Simulation summary

Formula, Symmetry, Case, expt., Theory, Ionization potential [eV]
K2CdSbH, P21/m, "(100) surface, 14.1 Å film", -, DFT-LDA, 1.85
Ba2PN3, Cmcm, "(110) surface, 5.5 Å film", -, GGA-PBEsol, 2.63
BaAl2S4, -, "(100) film, about 8 Å thick (on the ordered crystal's own axes), with Te for the outermost S", -, HSE, 6.36
tetragonal InP, P4₂/mnm, "(100) surface plane, 17.9 Å film", "InP (F-43m): ionisation energy = 5.65 eV ((100) face, cleaned and annealed surface, UV photoemission)", GGA-PBEsol, 5.29